Simulation summary

1. ordered Sn$_{0.25}$Ge$_{0.375}$Si$_{0.375}$ [Cm], ε_[001] = -0.8%, uniaxial: r²SCAN+rVV10 calculated band gap 0.00 eV